A vacancy–tungsten defect pair (V_Hf–W_Hf) in HfZrO4 (Pc) (polar orthorhombic phase, Hf and Zr in alternate (001) planes, charge -1, spin 1/2, about C1 symmetry, nucleus: W with 7 O at 1.74 to 2.30 Å, part of the defect, 3.67 Å from the atom with the most spin) was studied in DD-PBE0 on HSE06 geometries (remark: this charge is never the stable one), where its atomic spin population (Voronoi partitioning) equals -0.001 electrons. A titanium–aluminum defect pair (Ti_Hf–Al_Si) in HfSiO4 (I4_1/amd) (charge +1, spin 1, about C1 symmetry, nucleus: Si with 4 O at 1.60 to 1.65 Å, 3.47 Å from the atom with the most spin) was studied in DFT-HSE06, where its atomic spin population (Voronoi partitioning) equals -0.004 electrons, its s-projected spin magnetization within the atom's PAW sphere equals -0.002 electrons, its PAW-sphere p spin population of the atom equals -0.003 electrons and its d-projected spin magnetization within the atom's PAW sphere equals 0.001 electrons. Within DFT-HSE06, cadmium at the silicon position (Cd_Si) in zinc-blende SiGe (an ordered alloy, charge -1, spin 1/2, about Cs symmetry, nucleus: Si with 4 Ge at 2.39 to 2.41 Å, 6.2 Å from the atom with the most spin, mean of 2 alike) (remark: sensitive to the k-mesh) is found to have an atomic spin population (Voronoi partitioning) of 0.027 electrons, a s-projected spin magnetization within the atom's PAW sphere of 0.001 electrons, a PAW-sphere p spin population of the atom of 0.011 electrons and a d-projected spin magnetization within the atom's PAW sphere of 0.001 electrons. Within r²SCAN on HSE06 geometries, a silicon–nitrogen defect pair (Si_Al–N_O) in alpha-Al2O3 (charge -1, spin 1/2, about C1 symmetry, nucleus: O with 1 Si at 1.76 Å and 3 Al at 1.88 to 2.07 Å, 1.76 Å from the atom with the most spin, mean of 2 alike) (remark: this charge is never the stable one) is found to have an atomic spin population (Voronoi partitioning) of 0.055 electrons. A manganese–gallium defect pair (Mn_i–Ga_Si) in diamond cubic Si (charge +1, spin 5/2, about C3v symmetry, nucleus: Mn with 1 Ga at 2.47 Å and 9 Si at 2.52 to 2.82 Å, part of the defect and with the most spin) was studied in DD-PBE0 on HSE06 geometries, where its atomic spin population (Voronoi partitioning) equals 3.879 electrons. Within DFT-HSE06, a beryllium–phosphorus defect pair (Be_i–P_N) in alpha-GaN (charge +1, spin 1/2, about Cs symmetry, nucleus: P with 1 Be at 2.09 Å and 4 Ga at 2.24 to 2.26 Å, part of the defect, 2.09 Å from the atom with the most spin) (remark: this charge is never the stable one) is found to have an atomic spin population (Voronoi partitioning) of 0.039 electrons, a s-projected spin magnetization within the atom's PAW sphere of 0.003 electrons, a PAW-sphere p spin population of the atom of 0.004 electrons and a d-projected spin magnetization within the atom's PAW sphere of 0.013 electrons. Within DD-PBE0 on HSE06 geometries, an interstitial manganese atom (Mn_i) in diamond-cubic Ge (Fd-3m) (at the measured lattice, charge +2, spin 5/2, about Td symmetry, nucleus: Mn with 10 Ge at 2.57 to 2.88 Å, part of the defect and with the most spin) is found to have an atomic spin population (Voronoi partitioning) of 4.051 electrons. Within PBEsol on HSE06 geometries, zinc at the lanthanum position (Zn_La) in A-La2O3 (charge 0, spin 1/2, about Cs symmetry, nucleus: La with 7 O at 2.34 to 2.80 Å, 2.8 Å from the atom with the most spin, mean of 2 alike) (remark: a lower, rearranged state exists) is found to have an atomic spin population (Voronoi partitioning) of -0.005 electrons. Substitutional tungsten (W_C) in diamond (C) (charge +1, spin 1/2, about D2d symmetry, nucleus: W with 12 C at 1.86 to 2.60 Å, part of the defect and with the most spin) was studied in DFT-HSE06, where its atomic spin population (Voronoi partitioning) equals 0.697 electrons, its s-projected spin magnetization within the atom's PAW sphere equals 0.073 electrons, its d-projected spin magnetization within the atom's PAW sphere equals 0.700 electrons and its f component of the site's PAW-sphere spin magnetisation equals -0.001 electrons. A gallium–calcium defect pair (Ga_Al–Ca_Al) in wurtzite AlN (charge +1, spin 1, about C1 symmetry, nucleus: Ca with 5 N at 2.16 to 2.86 Å, part of the defect, 2.22 Å from the atom with the most spin) was studied in PBEsol on HSE06 geometries, where its atomic spin population (Voronoi partitioning) equals 0.091 electrons. Si on Y's site next to a vacancy of Y in cubic Y2O3 (Ia-3) (charge -1, spin 1/2, on the Y site with 6 O at a mean 2.28 Å and the Y site with 6 O at a mean 2.28 Å, about C1 symmetry, nucleus: Si with 4 O at 1.65 to 1.69 Å, part of the defect, 3.04 Å from the atom with the most spin) was studied in DD-PBE0 on HSE06 geometries (remark: this charge is never the stable one), where its atomic spin population (Voronoi partitioning) equals -0.003 electrons. Within DD-PBE0 on HSE06 geometries, a hydrogen–oxygen defect pair (H_i–O_P) in zinc-blende InP (F-43m) (charge +1, spin 1/2, about C3v symmetry, nucleus: In with 1 H at 2.42 Å and 3 P at 2.54 Å, 2.42 Å from the atom with the most spin) (remark: this charge is never the stable one) is found to have an atomic spin population (Voronoi partitioning) of 0.215 electrons.